{"compound": "MnGa", "space_group": "Pm-3m, no. 221", "system": "in the unit cell of MnNi", "method": "PBE", "average nearest-neighbor distance [Å]": 2.510, "mean bond length between the Ga site and its 8 nearest neighbours [Å]": 2.510}